{"compound": "MoO(C2H5)Cl3 adsorbate on Mo(110)", "method": "rev-vdW-DF2", "remark": "some starts fell apart, so it may be short-lived", "nearest-neighbor distance from adsorbate Mo to surface Mo [angstrom]": 2.67, "shortest Cl–Mo bond length between adsorbate and surface [angstrom]": 2.50, "shortest O–Mo bond length between adsorbate and surface [angstrom]": 2.08, "internal Mo-C bond length of the adsorbate [angstrom]": 2.18, "r(C–C) within the adsorbate [angstrom]": 1.52, "longest molybdenum-chlorine bond length in the adsorbate [angstrom]": 2.64}